First-principles data

When Bi2SbSe3 (space group P3m1) (constrained to the Bi2SbTe3 lattice) is calculated with TPSS, the calculated band gap is 0.00 eV.